Simulation summary

The Se_O defect in alpha-alumina (R3̄c) (charge +1, spin 1/2, about C2 symmetry, nucleus: Se with 4 Al at 2.18 to 2.33 Å, part of the defect and with the most spin) was studied in PBEsol on HSE06 geometries (remark: this charge is never the stable one; the isotropic part lacks core polarization; in a test radical the isotropic part was over 25% off the all-electron value), where its Fermi contact hyperfine parameter a of ⁷⁷Se equals 26.4 MHz and its axial part b of the ⁷⁷Se hyperfine interaction (A∥ = a_iso + 2b) equals 340 MHz.
Within r2SCAN on HSE06 geometries, the (N_As–Se_As) defect complex in GaAs (gallium arsenide) (charge 0, spin 1/2, about Cs symmetry, nucleus: Se with 4 Ga at 2.53 to 2.70 Å, part of the defect, 2.7 Å from the atom with the most spin) (remark: this charge is never the stable one; the cell is far too small for this state; rough, as it's sensitive to the k-mesh; the isotropic part lacks core polarization; in a test radical the isotropic part was over 25% off the all-electron value) is found to have a Fermi contact hyperfine parameter a of ⁷⁷Se of 49.1 MHz and an axial part b of the ⁷⁷Se hyperfine interaction (A∥ = a_iso + 2b) of 5.61 MHz.